Simulation summary

La2Au3Zn6 in P31m, neutral Zn vacancy (8-fold site), 33-atom cell, from the pure elements by PBEsol → E_form 0.9 eV
La4Y2O9 in Cm, No. 8, neutral vacant O site (Va_{O}) (site 9 of 9), 30-atom supercell, referenced to the pure elements by r2SCAN → E_form 6.6 eV
FeCoNi4S8 in I-4m2, neutral S vacancy (next to 1 Co and 3 Ni), 28-atom cell, from the pure elements by LDA (remark: doubtful: it includes the strain energy of another functional's geometry) → E_form 2.7 eV
NiCuZnAl in P4mm, No. 99, neutral Cu antisite on the Zn site (Cu_{Zn}), 32-atom supercell, referenced to the pure elements by mBEEF (remark: doubtful: it includes the strain energy of another functional's geometry) → E_form 0.3 eV
Pb2Se5 in P1, No. 1, neutral vacant Se site (Va_{Se}) (site 4 of 5), 35-atom simulation cell, Pb-rich chemical potentials by PBEsol → E_form 0.1 eV
Ti3TaN in Pm-3m, No. 221, neutral vacant Ti site (Va_{Ti}), 40-atom supercell, referenced to the pure elements by PET-OMat-S (machine-learned potential) → E_form 3.6 eV
Ni6In2N in Fm-3m, neutral N vacancy, 36-atom cell, from the pure elements by r2SCAN → E_form 0.7 eV
Sc2CrH6 in Fm-3m, No. 225, neutral vacant H site (Va_{H}), 36-atom supercell, referenced to the pure elements by PBEsol → E_form 1.7 eV
ScNi4Au in F-43m, No. 216, neutral Ni antisite on the Au site (Ni_{Au}), 24-atom supercell, referenced to the pure elements by r2SCAN+rVV10 → E_form 0.9 eV
Pb4Sn3S6Se in Cm, neutral Pb vacancy (site 1 of 4), 42-atom cell, from the pure elements by rev-vdW-DF2 (remark: doubtful: it includes the strain energy of another functional's geometry) → E_form 1.6 eV
Mo6PtGa in Pm-3, No. 200, neutral vacant Pt site (Va_{Pt}), 32-atom supercell, referenced to the pure elements by PBEsol → E_form 4.3 eV
filled β-manganese Mo3Co2N, neutral vacant Mo site (Va_{Mo}), 24-atom supercell, referenced to the pure elements by optB88-vdW (remark: doubtful: it includes the strain energy of another functional's geometry) → E_form 2.1 eV